Calculations on Pt2Ni in I4/mmm, no. 139 with LDA (remark: doubtful) yield a magnetocrystalline anisotropy energy (positive for an easy axis) of 0.020 meV/atom and a magnetocrystalline anisotropy energy per unit volume (positive values favor an easy axis) of 0.244 MJ/m³.